Within HSE06 on r2SCAN+rVV10 geometries, GaN with 16.7% cation-site Gd doping in the layered-hexagonal (h-BN-type) phase, layers held planar (lattice-matched in plane to wurtzite (0001), biaxially strained by 0%, one SQS supercell (Ga₄₀Gd₈N₄₈)) (remark: not checked against measurements; 4f levels left out) is found to have a valence-band edge referenced to that of the wurtzite film, with anion-site alignment of 0.32 eV and a bottom of the conduction band relative to that in the wurtzite film after aligning at the anion sites of 0.04 eV.
Within HSE06 on r2SCAN+rVV10 geometries, layered hexagonal (held flat) Al0.67Sc0.33N with Ga on 8.33% of the cation sites (clamped to the wurtzite phase's (0001) plane at 0% biaxial strain, one quasi-random Al28Sc16Ga4N48 cell) (remark: not checked against measurements) is found to have a valence-band edge referenced to that of the wurtzite film, with anion-site alignment of 1.40 eV and a bottom of the conduction band relative to that in the wurtzite film after aligning at the anion sites of -0.54 eV.
Mg/Ta co-substituted AlN in the layered hexagonal phase, kept flat, with cation-site fractions of 25% and 12.5%, respectively (lattice-matched in plane to wurtzite (0001), biaxially strained by +1%, one SQS supercell (Al₃₀Mg₁₂Ta₆N₄₈)) was studied in HSE06 on r2SCAN+rVV10 geometries (remark: not checked against measurements), where its valence-band edge referenced to that of the wurtzite film, with anion-site alignment equals 0.42 eV and its bottom of the conduction band relative to that in the wurtzite film after aligning at the anion sites equals -0.77 eV.
Within HSE06 on r2SCAN+rVV10 geometries, layered hexagonal (held flat) GaN with Gd on 8.33% of the cation sites (clamped to the wurtzite phase's (0001) plane at 0% biaxial strain, one quasi-random Ga44Gd4N48 cell) (remark: not checked against measurements; 4f levels left out) is found to have a valence-band edge referenced to that of the wurtzite film, with anion-site alignment of 0.25 eV and a bottom of the conduction band relative to that in the wurtzite film after aligning at the anion sites of 0.11 eV.